Within TASK, Br4CdLi2 in P-42m is found to have a conduction-band effective mass of 0.49 mₑ.
ordered ZnS0.5Se0.5 in R3m was studied in GLLB-SC, where its calculated lowest direct band-gap energy E_dir equals 2.616 eV.
Sc2PBi in P63/mmc (+1% biaxial strain in the (11-20) plane) was studied in HISS, where its density of states N(E) averaged over approximately EF ± 0.2 eV equals 0.196 states/eV per atom, its E_strained − E_unstrained equals 2.291 meV per atom and its avg. in-plane stress (+ = tension) equals 1.599 GPa.
NaSbZn in P63/mmc was studied in PET-MAD-S 1.6 (machine-learned potential) (remark: without LO-TO splitting), where its highest-frequency Γ mode without LO–TO splitting equals 221 cm^-1.
Within PET-OMAD-S (machine-learned potential), LiBeP in R-3m (remark: without LO-TO splitting) is found to have a highest-frequency Γ mode without LO–TO splitting of 543 cm^-1.
Within MS2, In3AlSbP3 in Pmm2 (remark: doubtful: it includes the strain energy of another functional's geometry) is found to have a formation energy from the elements of -0.2 eV per atom.
Fe2Mn2Ni in I4mm was studied in DFT (PBEsol) (remark: doubtful; without LO-TO splitting), where its highest-frequency Γ mode without LO–TO splitting equals 313 cm^-1.
Within DFT (PBEsol), Cu2In2YZr in P-6m2 is found to have a bulk modulus B of 93 GPa.